{"compound": "trigonal In2Ga2PAs3", "space_group": "P3m1, #156", "system": "neutral indium vacancy (next to 4 As), 32-atom supercell, referenced to the pure elements", "method": "r²SCAN", "remark": "doubtful", "formation energy [eV]": 3.19}
{"compound": "tetragonal Mg3Y4Ir", "space_group": "P4/mmm, #123", "system": "neutral iridium vacancy, 32-atom supercell, referenced to the pure elements", "method": "r²SCAN+SOC", "remark": "doubtful: it includes the strain energy of another functional's geometry", "formation energy [eV]": 1.99}
{"compound": "monoclinic Zr10NiSnSb4", "space_group": "C2, #5", "system": "neutral nickel-on-zirconium antisite defect (6-fold site), 32-atom supercell, referenced to the pure elements", "method": "GGA-PBEsol", "formation energy [eV]": 1.36}
{"compound": "Ba7Au2In2", "space_group": "C2/m", "system": "neutral Ba vacancy (site 1 of 3), 33-atom cell, from the pure elements", "method": "MS-PBEl", "remark": "doubtful: it includes the strain energy of another functional's geometry", "formation energy [eV]": 1.37}
{"compound": "hexagonal Hf2PdAl3", "space_group": "P6_3/mmc, #194", "system": "neutral palladium-on-aluminum antisite defect, 36-atom supercell, referenced to the pure elements", "method": "r²SCAN", "formation energy [eV]": -0.21}
{"compound": "InGa3P2As2", "space_group": "Amm2", "system": "neutral Li interstitial, 32-atom cell, from the pure elements", "method": "GGA-PBEsol", "formation energy [eV]": 0.17}
{"compound": "cubic LiPtIn2", "space_group": "Fm-3m, #225", "system": "neutral indium vacancy, 32-atom supercell, referenced to the pure elements", "method": "r²SCAN", "remark": "doubtful", "formation energy [eV]": 0.23}
{"compound": "triclinic SrPt5Sb", "space_group": "P-1, #2", "system": "neutral strontium vacancy (18-fold site), 42-atom supercell, referenced to the pure elements", "method": "r²SCAN+SOC", "remark": "doubtful: it includes the strain energy of another functional's geometry", "formation energy [eV]": 4.33}
{"compound": "Bi4V2O11", "space_group": "P-1", "system": "neutral O interstitial, 34-atom cell, from the pure elements", "method": "GGA-PBEsol", "formation energy [eV]": 0.54}
{"compound": "trigonal Cd3SSe2", "space_group": "P3m1, #156", "system": "neutral sulfur vacancy (site 1 of 2), 36-atom supercell, referenced to the pure elements", "method": "r²SCAN", "formation energy [eV]": 3.11}
{"compound": "cubic Cr3Co", "space_group": "Pm-3n, #223", "system": "neutral chromium vacancy, 32-atom host supercell, Cr-rich regime", "method": "GGA-PBEsol", "formation energy [eV]": 2.57}
{"compound": "trigonal MgCd2Te3", "space_group": "P3m1, #156", "system": "neutral cadmium vacancy (site 4 of 4), 36-atom supercell, referenced to the pure elements", "method": "r²SCAN+SOC", "remark": "doubtful: it includes the strain energy of another functional's geometry", "formation energy [eV]": 2.87}